GGA-PBEsol predicts that cubic Co2HfMg in Fm-3m, No. 225 has an electronic density of states near the Fermi level (within about 0.2 eV) of 0.370 states/eV per atom, a mean Fermi speed of 3.391 10⁵ m/s, a Voigt–Reuss–Hill shear modulus of 81.93 GPa, an isotropic Young's modulus in the Voigt–Reuss–Hill (VRH) scheme of 208.6 GPa, a C11 of 254.7 GPa and a C12 of 102.7 GPa.